First-principles data

[DFT (PBEsol)] CdSbO2Cl (P2_1/m, #11): mean electron mass = 0.74 m_e
[OFR2] AlHgSCl (P3m1, #156) (remark: doubtful): mean electron mass = 0.43 m_e